Simulation summary

* near-interface oxygen vacancy in a-Al2O3/a-In3GaZn2O8, 1.1 Å from interface 1 in a-In3GaZn2O8, coordinated by 1 Ga, 1 In and 1 Zn: hybrid DFT (HSE06) (remark: one site in one model) net spin moment (charge state +1) 1 μB, shortest distance across the vacancy, Ga-In (charge state +1) 3.87 Å, largest Hirshfeld spin of one atom, on In (charge state +1) 0.45 μB